{"formula": "monoclinic Al(NH₃)₂I₃", "sg": "C2/m, monoclinic", "xc": "r2SCAN+rVV10", "m_e* (DOS) [m_e]": 0.46, "conduction band effective density of states N_c at room temperature [cm^-3]": 7.8e+18, "energy offset of the second conduction band from the first [eV]": 1.59, "effective hole mass [m_e]": 1.9, "hole DOS effective mass [m_e]": 4.2, "valence band effective density of states N_v at room temperature [cm^-3]": 2.2e+20}
{"formula": "tetragonal intermetallic Y₅PdAg₄", "sg": "P4/mmm, tetragonal", "xc": "r²SCAN", "ΔH_f [eV atom⁻¹]": -0.43}
{"formula": "monoclinic intermetallic Mg₃Cu₄Al₂", "sg": "C2/m, monoclinic", "xc": "r²SCAN", "ΔH_f [eV atom⁻¹]": -0.23}
{"formula": "orthorhombic Hf₂AlSi₂ (hafnium aluminum silicide)", "sg": "Immm, orthorhombic", "xc": "r²SCAN", "Si–Si nearest-neighbor distance [Å]": 2.37, "shortest Al–Si bond length [Å]": 2.50, "shortest Hf–Si bond length [Å]": 2.77}